Crystal, Space group, Theory, Remark, Result
LuCoSn, "Pnma, No. 62", r2SCAN, -, plasma frequency 1.66 eV; rms Fermi velocity 1.95 ×10⁵ m/s; resistivity times mean free path 37.9 ×10⁻¹⁶ Ω m²; lowest plasma frequency 1.55 eV; highest plasma frequency 1.76 eV; resistivity times mean free path along best axis 37.2 ×10⁻¹⁶ Ω m²
La2RhIn8, "P4/mmm, No. 123", r2SCAN, -, "electrons per atom (filled shells, In 5s) 1.1; band centre from the Fermi level (filled shells, In 5s) -5.40 eV; electrons per atom (filled shells, In 5p) 1.8; band centre from the Fermi level (filled shells, In 5p) -2.78 eV"
NdMg5Ni, "Cmcm, No. 63", r2SCAN, -, shear modulus 25.2 GPa; Young's modulus 64.5 GPa; Poisson ratio 0.28; density 3.52 g/cm³; hydrostatic bulk modulus 48.3 GPa; universal anisotropy index 1.7
Ba5Ag5Zn2, "C2/m, No. 12", r2SCAN, -, nearest neighbours (Ag–Zn) 2.69 Å; nearest neighbours (Ag–Ag) 3.19 Å; nearest neighbours (Ba–Ag) 3.41 Å; nearest neighbours (Ba–Zn) 3.46 Å
Mg3InAl, "Pnma, No. 62", r2SCAN, -, elastic constant (C11) 81.3 GPa; elastic constant (C12) 34.2 GPa; elastic constant (C13) 33.6 GPa; elastic constant (C22) 84.3 GPa; elastic constant (C23) 32.0 GPa; elastic constant (C33) 86.7 GPa
Sr2RhPtZn, Imm2, r2SCAN, -, nearest neighbours (Rh–Zn) 2.56 Å; nearest neighbours (Pt–Zn) 2.63 Å; nearest neighbours (Sr–Pt) 3.15 Å
TlZnSbCl6, "P312, No. 149", r2SCAN+rVV10, -, hole mass (in the ab plane) 2.8 m_e; hole mass (along c) 1.9 m_e
CoNiPdPt, "I-4m2, No. 119", r2SCAN, -, quadrupole coupling size (Ni) 12.9 MHz; highest NQR line (Ni) 6.46 MHz; field gradient Vzz (Pd) 3.38 ×10²¹ V/m²; field gradient's asymmetry (Pd) 0.00; quadrupole coupling size (Pd) 53.9 MHz; highest NQR line (Pd) 16.2 MHz
Li2SnCl6, P-31m, r2SCAN+rVV10 shifted to the HSE06 gap, -, refractive index at long wavelengths 1.79; electronic permittivity 3.21; refractive index at 589 nm 1.82; birefringence at long wavelengths 0.030; birefringence at 589 nm 0.033; Abbe number 34
La2Fe3Co, R-3m, r2SCAN, -, "electrons per atom (filled shells, La 5d) 2.7; band centre from the Fermi level (filled shells, La 5d) -2.33 eV; electrons per atom (filled shells, La 4f) 0.2; band centre from the Fermi level (filled shells, La 4f) -1.53 eV; electrons per atom (filled shells, Co 3d) 7.8; band centre from the Fermi level (filled shells, Co 3d) -2.02 eV"
BiFeIrO6, "P-31c, No. 163", r2SCAN+U, -, elastic constant (C11) 313 GPa; elastic constant (C12) 144 GPa; elastic constant (C13) 117 GPa; elastic constant (C33) 180 GPa; elastic constant (C44) 92.1 GPa; elastic constant (C15) -22.4 GPa
GdHBrCl, P-3m1, r2SCAN+rVV10, -, "band centre from the valence band top (filled shells, Br 4p) -1.81 eV; electrons per atom (filled shells, Cl 3p) 5.4; band centre from the valence band top (filled shells, Cl 3p) -2.57 eV"
Rb2USe2Br2, I4/mmm, HSE06, -, calculated least direct gap 1.95 eV
Ti2V11, "R-3m, No. 166", r2SCAN, -, net magnetic moment 0.11 μB per atom
Y6SiP2Te3, "C2/m, No. 12", r2SCAN+rVV10, "metallic, and in good metals electrons carry most of the heat", bulk over shear modulus 1.52; longitudinal sound speed 5.14 km/s; transverse sound speed 3.04 km/s; mean sound speed 3.37 km/s; Debye temperature 338 K; minimum lattice thermal conductivity 0.71 W/(m K)
C10H17NO5S, "P-1, No. 2", r2SCAN+rVV10, -, mean Bader charge (C) 0.28 e; mean Bader charge (H) 0.07 e; mean Bader charge (O) -1.28 e; mean Bader charge (N) -1.42 e; mean Bader charge (S) 3.82 e